DFT results

niobium manganese phosphide NbMn4P2 [P4_2/mnm, No. 136] by r²SCAN → density of states within about 0.4 eV of the Fermi energy 0.913 states/eV per atom